First-principles data

orthorhombic Ti₅Mg₃ (Cmmm, No. 65) / r2SCAN / compression modulus: 81 GPa
6H-SiC (P63mc), +0.75% shear strain between [1-100] and [11-20] / PBEsol (remark: doubtful) / electron effective mass: 0.48 m_e; vs expt.: unstrained SiC (6H, P63mc): electron mass = 0.69 m_e